Computed values

The band of the Si-N stretch of NH2 bonded to Hf and Si (one mode per cell) at the reacting site before the step N-Hf(NH2)(NMe2)2* + NH3 → N-Hf(NH2)2(NMe2)* + HNMe2 (earlier: Hf(NMe2)4 binds at N-H and loses NMe2 as HNMe2, then NH3 replaces the grafted group's NMe2 with NH2, releasing HNMe2) on β-Si3N4(0001) surface terminated with 6.0 NH2 and 6.0 NH per nm² (1.5 nm² supercell) was studied in GGA-PBEsol (remark: such values missed their lab check in r2SCAN+rVV10), where its ω_harm equals 778 cm⁻¹.
Interstitial Cl in ZrSi2 (space group Cmcm) (most stable site, Cl taken from HCl with release of H2) was studied in PBEsol on rescaled r2SCAN geometries (remark: not checked against measurements), where its E_sol (no ZPE) equals 4.79 eV and its dissolution energy with r2SCAN zero-point correction equals 4.79 eV.